formula & system & method & remark & net Ir gain per ALD cycle at a substrate temperature of 100 °C [atoms/nm²] \\
\hline
thermal ALD of Ir on Ir(111) from Ir(Me-amd)(CO)2, then O2, then NH3 & doses: 10 Pa for 2 s then 100 Pa for 10 s then 100 Pa for 10 s, with 5 s purges, Me-amd: N,N'-dimethylacetamidinate & a mean-field microkinetic model on optB88-vdW//rev-vdW-DF2 (worse than guessing on published processes) & this model missed its lab check; the model has no sink for the precursor's carbon, so any that stays limits growth; no growth of Ir, with solid IrO2 favoured; that may be false, as this functional puts deposition too far uphill; not yet steady & 0.036 \\